[LDA] ordered Ta₀.₂₅Nb₀.₇₅S₂ (R3m) (remark: doubtful: it includes the strain energy of another functional's geometry): mixing enthalpy with respect to R3m TaS₂ and R3m NbS₂ = 0.530 meV per atom
[r2SCAN+rVV10] ordered Ta₀.₅Nb₀.₅S₂ (Pm) (remark: doubtful: it includes the strain energy of another functional's geometry): mixing enthalpy with respect to R3m TaS₂ and R3m NbS₂ = -4.468 meV per atom